Simulation summary

Within r2SCAN+rVV10, the reaction O-H* + La(iPrCp)3 → O-La(iPrCp)2* + iPrCpH (first ligand exchange) on (101) face of α-cristobalite (SiO₂) bearing 4.9 single silanols (≡Si–OH) per square nanometre (1.63 nm² cell) (remark: this method missed its lab check on barriers; crowded by its periodic images) is found to have a reaction barrier with respect to the adsorbed initial state of 0.67 eV, an energy of the transition state with respect to the infinitely separated reactants of -1.09 eV and an activation barrier for the reverse reaction, starting from the adsorbed products of 0.53 eV. Within ωB97M-V//r2SCAN+rVV10 with a CCSD(T) cluster correction, the reaction O-H* + SiCl4 → O-SiCl3* + HCl (first ligand exchange) on 2×1-reconstructed Ge(100) with OH and H sharing each dimer and no alternation of the OH side along the row (1.28 nm² cell) (remark: r2SCAN+rVV10 missed its lab check on barriers) is found to have a kinetic barrier, largest minimum-to-TS energy rise of 0.32 eV, a TS energy vs. separated reactants of -0.14 eV, a barrier of the reverse reaction, largest rise from a local minimum to a saddle point of 0.97 eV and an overall reaction barrier, maximum energy rise from any state to a subsequent state, including product desorption of 0.37 eV.